{"formula": "K on the Pb site at the 180° ferroelectric domain wall on the (100) plane in tetragonal PbTiO3", "case": "with a and b clamped to SrTiO3, charge -1, defect at (0, 0, 0) of the non-polar parent's cell, one defect per 65 Å² of wall", "xc": "LDA on r2SCAN+rVV10 geometries", "remark": "not checked against measurements; uncorrected for its images' field, which can attract the wall", "binding energy between defect and domain wall, E_b > 0 for attraction [eV]": 0.171, "magnitude of ΔE between the domains on either side of the wall [eV]": 0.001}
{"formula": "clean (110) surface of RuAl", "case": "C atom (in C10H8Co; bonded to 2 C and Co, and to 2 Ru of the surface; one of 2 alike) of reacted CoCp2 (split into C10H8Co (on Ru) and 2 × H (on Ru)), coverage 1.00 per nm²", "xc": "PBEsol ΔSCF on r2SCAN+rVV10 geometries", "remark": "not checked against measurements; other products may be lower", "C 1s binding energy shift relative to C bonded to 4 H in gas-phase CH4, with the work function of the adsorbate-free surface added [eV]": -1.43}
{"formula": "amorphous In-Zn oxide (In:Zn = 5:1)", "case": "In atom (bonded to 6 O; 3.04 Å from the defect) at interstitial H (charge -1; as a hydroxyl; nearest metals In at 2.7 Å, In at 2.8 Å, In at 2.8 Å, In at 2.8 Å and In at 2.9 Å)", "xc": "r2SCAN", "remark": "such values missed their lab check, which had only other elements; a learned potential made the glass; metals trap two of the electrons, and in HSE06 such forms are almost never as stable as charge +1; includes a lasting rearrangement of the glass", "C_Q(¹¹⁵In) [MHz]": -131, "EFG asymmetry parameter η": 0.39}
{"formula": "TiAl (titanium aluminide)", "sg": "#123", "case": "O_i migration, in the fastest direction, nearly isotropic, under 1 bar each of H2O and H2, as if the solution stayed dilute and no compound formed", "xc": "r2SCAN + harmonic transition-state theory", "remark": "not checked against measurements; run without spin, though r2SCAN would give the crystal moments; a lower path may have been missed; reaching this path from the most stable site may cost more; beyond the dilute limit, so only a formal value", "base-10 logarithm of the permeability in atoms per meter per second at 100 °C": 21.1, "base-10 logarithm of the permeability in atoms per meter per second at 400 °C": 21.0, "base-10 logarithm of the permeability in atoms per meter per second at 800 °C": 21.1}
{"formula": "reaction Al(EtCp)(CH3)2* → Al(CH3)2* + (EtCp)* on Al/Ni-terminated NiAl(110)", "xc": "optB88-vdW//rev-vdW-DF2", "remark": "the same calculation in rev-vdW-DF2 missed its lab check; no saddle was found on the path", "energy of the highest point on the proposed path relative to the adsorbed reactant [eV]": 0.00, "barrier along the proposed path, relative to the gas-phase reactant [eV]": -1.11}
{"formula": "2-atom Mo cluster on hydroxylated monoclinic HfO2(-111), with 2.3 terminal OH and 2.3 bridging OH per nm²", "case": "lowest form found, unreacted with the surface", "xc": "r2SCAN+rVV10", "remark": "this method missed its lab check", "per-atom dissociation energy of the supported cluster into isolated adatoms [eV]": 1.20, "energy cost of splitting off one atom as an isolated adatom [eV]": 2.39, "per-atom energy with the bulk metal as zero [eV]": 3.47, "cohesive energy per atom of the adsorbed cluster, including its bonding to the surface, vs. free atoms (positive = bound) [eV]": 2.52}
{"formula": "α-AlF3(01-12) at its sixfold site", "case": "ligand transfer F* + SiCl4 → Cl* + SiFCl3, which hands Cl to a top Al atom (originally bonded to 6 F; already with 2 Cl in place of as many F), 1.92 nm² cell", "xc": "r2SCAN+rVV10", "zero-point energy change upon adsorption prior to reaction [eV]": 0}
{"formula": "In-Ga-Zn oxide (amorphous, 1:2:1 metal atomic ratio)", "case": "Ga atom (bonded to 4 O at 1.82 to 1.86 Å), defect-free, quenched sample 3", "xc": "r2SCAN", "remark": "such values missed their lab check; a learned potential made the glass; the sign means little, as η is near 1", "⁷¹Ga QCC (C_Q) [MHz]": 9.8, "EFG asymmetry parameter η": 0.96}